compound & symmetry & system & theory & remark & result \\
\hline
reaction AlH3(N(CH3)3)* → AlH2(N(CH3)3)* + H* on Rh(111) precovered with 2.5 Me-amd per nm² & - & 1.57 nm² cell, Me-amd: N,N'-dimethylacetamidinate & optB88-vdW//rev-vdW-DF2 & the same calculation in rev-vdW-DF2 missed its lab check on clean surfaces' barriers; the clean surface's cell may differ in width & ΔE$_a$,app (covered − clean), with gas-phase reference states 0.76 eV \\
AlH$_2$I adsorbed on Al/Cu-terminated η2-CuAl (001) (b < c < a axis convention) & - & - & detailed balance with unit sticking on rev-vdW-DF2 & this method missed its lab check on binding energies & log10 of the rate constant for desorption in s⁻¹ at 200 °C -5.4; log10 of the rate constant for desorption in s⁻¹ at 300 °C -1.4; log10 of the rate constant for desorption in s⁻¹ at 400 °C 1.3 \\
rearranged form of amorphous Al2O3 with F & - & one impact of a neutral 25 eV Ar atom, incident along the normal, aimed at a point 0.1 Å from the highest atom, which is F, on a line that passes 0.07 Å from F 1.3 Å above the top and 0.98 Å from Al at the top, slab at 0 K, depths below the host's highest atom, negative above it & r²SCAN molecular dynamics & one trajectory, not a mean; a learned potential made the glass & projectile depth in the 100.9 fs snapshot -0.71 Å; projectile depth in the 142.9 fs snapshot -0.32 Å; projectile depth in the 181.9 fs snapshot -0.67 Å; projectile depth in the 237.7 fs snapshot -1.89 Å; projectile depth in the 264.7 fs snapshot -2.53 Å \\
the reaction Co(acac)3* → Co(acac)2* + acac* on Co/Si-terminated CoSi(100) precovered with 14.1 Si per nm² & - & 1.56 nm² cell, acac: acetylacetonate & optB88-vdW//rev-vdW-DF2 & the same calculation in rev-vdW-DF2 missed its lab check on clean surfaces' barriers; the surface itself rearranges & reaction barrier measured from the adsorbed reactant 0.16 eV \\
single titanium adatom at the B-type step edge, with its triangular microfacet, on iridium (111) & - & - & transition-state theory on RPBE with r²SCAN+rVV10's prefactor & the same calculation in r2SCAN+rVV10 missed its lab check on barriers & step-edge diffusion hop rate per path along the lower side of the step at 25 °C 6.2e+06 s⁻¹; step-edge diffusion hop rate per path along the lower side of the step at 100 °C 8e+07 s⁻¹; step-edge diffusion hop rate per path along the lower side of the step at 250 °C 1.5e+09 s⁻¹; step-edge diffusion hop rate per path along the lower side of the step at 400 °C 7.4e+09 s⁻¹ \\
amorphous indium gallium zinc oxide with an atomic ratio of In:Ga:Zn = 4:1:1 & - & O atom (bonded to 2 In and 2 Ga; 3.50 Å from the defect) at interstitial H (charge -1; as a hydroxyl; nearest metals In at 2.5 Å, In at 2.5 Å, Zn at 2.5 Å, In at 2.8 Å and In at 3.0 Å) & DFT-r2SCAN & not checked against measurements; a learned potential made the glass; metals trap two of the electrons, and in HSE06 such forms are almost never as stable as charge +1; includes a lasting rearrangement of the glass; without the cell's charged background, about 0.2 eV higher per unit of positive charge; with the core hole its sign may differ & ΔE$_B$(O 1s, initial state) with respect to the pristine-film O average -0.01 eV; initial-state O 1s core-level shift (CLS) from the same atom's binding energy in the pristine structure 0.15 eV \\
4H-SiC & P63mc & B on Si's site next to Be on Si's site, 4H polytype, charge 0, spin 1/2, on the hexagonal site of Si and the hexagonal site of Si, about C1 symmetry, nucleus: B with 4 C at 1.60 to 1.91 Å, part of the defect, 3.54 Å from the atom with the most spin & PBEsol on HSE06 geometries & the cell is far too small for this state & ¹¹B isotropic HFCC -1.95 MHz; ¹¹B anisotropic hyperfine constant b (A∥ = a + 2b) 0.53 MHz; C$_Q$(¹¹B) 1.71 MHz; site spin magnetisation (Voronoi-cell integration) 0.004 electrons \\
zinc blende Al0.75Sc0.25N with Zn on 4.17% of the cation sites and Hf on 4.17% of the cation sites & - & stress-free, one quasi-random Al32Sc12Hf2Zn2N48 cell & DFT-PBEsol & the same calculation in HSE06 missed its lab check & theoretical band gap (counting any defect levels) 2.26 eV \\